Computed values

We ran r2SCAN+rVV10 on an N atom (in C9H24HfN3; bonded to 2 C and Hf; one of 2 alike) of the adsorbed product of the step O-H* + Hf(NEtMe)4 → O-Hf(NEtMe)3* + HNEtMe on amorphous SiO2 with 4.1 OH per nm² (coverage 0.69 per nm²) (remark: one small patch, and a learned potential made the glass; the surface is metastable, as it has a lower form; the product may have lower forms) and found that its shortest N–C bond length is 1.45 Å, its longest N–C bond length is 1.46 Å, its bonded N–Hf distance is 2.01 Å and its Δz above the uppermost heavy atom of the adsorbate-free surface is 1.5 Å.